First-principles data

Crystal & Space group & Case & Method & Remark & Result \\
\hline
adlayer of oxygen atoms on the Si/Ti-terminated (131) facet of TiSi$_{2}$ in the C54 structure (unit cell with a < b < c) & - & surface cell area 1.11 nm² & rev-vdW-DF2 & the surface itself rearranges; lies above a mixture of thinner and denser layers in rev-vdW-DF2 & Φ at 13.6 adsorbates per nm² 5.28 eV; average Bader charge per adsorbate at a coverage of 13.6 nm⁻² -1.52 e \\
amorphous InGaZnO$_{4}$ generated with a cooling rate of 270 K/ps & - & O atom (bonded to 1 In, 1 Ga and 2 Zn; 2.82 Å from the defect) at interstitial H (charge -1; as H on metal; nearest metals Zn at 1.7 Å, Zn at 1.7 Å, Zn at 2.4 Å, Zn at 2.5 Å and Zn at 3.0 Å) & r²SCAN & not checked against measurements; a learned potential made the glass; usually not the lowest form at this charge; without the cell's charged background, about 0.2 eV higher per unit of positive charge; with the core hole its sign may differ & initial-state O 1s core-level shift (CLS) from the mean O binding energy in the defect-free film -0.50 eV; ΔE$_{B}$(O 1s, initial state) with respect to the same site in the defect-free cell -0.53 eV \\
β-Si$_{3}$N$_{4}$(0001) surface with 6.0 F atoms and 6.0 NH groups per nm² & - & etch step (*N)2(*NH)SiF + HCl(g) → (*N)2SiClF···*NH2 (HCl adding across the Si-N back bond (to *NH)), 1.50 nm² surface cell & transition-state theory on RPBE//r2SCAN+rVV10 & r2SCAN+rVV10 missed its lab check on barriers & log₁₀ of the barrier-crossing rate (s⁻¹ per free site) from the gas phase at 25 °C and 1 Torr -26.3; log₁₀ of the barrier-crossing rate (s⁻¹ per free site) from the gas phase at 250 °C and 1 Torr -14.1; log₁₀ of the barrier-crossing rate (s⁻¹ per free site) from the gas phase at 600 °C and 1 Torr -7.6 \\
H-capped silicon (100)-(2×1) surface, one H on each atom of the dimers & - & reaction MoO2Br2 → MoOBr2(H)* + O* (in which its Mo-O bond parts, with what it took from the surface in brackets), 1.18 nm² supercell & rev-vdW-DF2//r2SCAN+rVV10 & r2SCAN+rVV10 missed its lab check on barriers & E$_{TS}$ − E$_{IS}$, with the adsorbed state as initial state (IS) 0.83 eV; ΔE‡ relative to the separated reactants 0.42 eV; maximum barrier from a local minimum on the reaction path 1.02 eV \\
rearranged configuration of a-SiO$_{2}$ with free surface OH after HF adsorption at 5.5 molecules/nm² & - & reaction HF(g) → HF(surface, split or whole), 1.45 nm² surface cell & r2SCAN+rVV10 & not checked against measurements; a rebuilt layer, which a real surface needn't reach; its edge-sharing tetrahedra may be unusually reactive; one patch of a glass that a learned potential made & mean ΔE$_{rxn}$ from zero up to this coverage -1.25 eV; mean differential reaction energy over the coverage step from 4.1 per nm² to this coverage -0.71 eV \\
a-HfO$_{2}$ functionalized with OH at 6.7 groups/nm² & - & N atom (in C8H25N4Sn; bonded to 2 C and Sn) of reacted Sn(NMe2)4 (turned into C8H25N4Sn (with H from the slab, on Hf and O)), adsorbed at an areal density of 0.84/nm² & r2SCAN on r2SCAN+rVV10 geometries & one small patch, and a learned potential made the glass; other products may be lower & ground-state partial charge on N from Bader analysis -1.32 e; Bader charge on core-ionised N, counting the hole's positive charge -1.20 e; Bader electrons gained by the adsorbate upon core-hole creation (overestimates the charge transfer) 0.15 \\
ZrSi & Cmcm, #63 & 0.2 at% Si above stoichiometry & r2SCAN + dilute-defect thermodynamics & this method missed its lab check on diffusion in compounds; a lower path may exist & sum of effective formation and migration energies for Zr interstitial diffusion along b at 300 °C 11.40 eV \\
amorphous In-Ga-Zn oxide (In:Ga:Zn = 1:3:6) & - & O atom (bonded to 2 Ga and 1 Zn; 3.11 Å from the defect) at interstitial H (charge -1; as a hydroxyl; nearest metals Zn at 2.5 Å, Zn at 2.6 Å, In at 2.7 Å, Ga at 3.0 Å and Zn at 3.0 Å) & r²SCAN & not checked against measurements; a learned potential made the glass; it may ionize in a larger cell; metals trap two of the electrons, and in HSE06 such forms are almost never as stable as charge +1; includes a lasting rearrangement of the glass; without the cell's charged background, about 0.2 eV higher per unit of positive charge; with the core hole its sign may differ & initial-state O 1s core-level shift (CLS) from the mean O binding energy in the defect-free film 0.31 eV; ΔE$_{B}$(O 1s, initial state) with respect to the same site in the defect-free cell -0.13 eV \\
4H-polytype SiC(0001) otherwise covered by H & - & reaction NH3(g) → NH2* + H* (dissociative adsorption) at two neighbouring top atoms (bare Si and bare Si), 0.98 nm² surface cell & r2SCAN+rVV10 & not checked against measurements; its electronic state is in doubt & E$_{ads}$ before reaction (negative = bound) -1.76 eV; reaction energy relative to the separated reactants -3.69 eV \\
rutile TiO2 & P42/mnm & Sr on Ti's site & r2SCAN with HSE06 band edges + a polaron self-interaction correction & a charge may not be stable; such peaks were too low in GaN & vertical emission energy for radiative electron capture by the -1 state 2.09 eV \\
rutile GeO2 & P42/mnm & Mn on Ge's site, in its lowest form at each charge & HSE06 & not checked against measurements & V$_{rel}$ (q = 0) -0.4 Å^3 \\
Mo(110) with one threefold-site O atom per two top-layer Mo atoms (2×1 periodicity) & - & surface Mo atom (bonded to O and 10 Mo, and to O of the adsorbate; 1.1 Å below the adsorbate-free surface's top heavy atom) beside intact adsorbed acetic acid, adsorbed at an areal density of 0.89/nm² & r2SCAN on r2SCAN+rVV10 geometries & - & ground-state partial charge on Mo from Bader analysis 0.52 e; Bader charge on core-ionised Mo, counting the hole's positive charge 0.09 e \\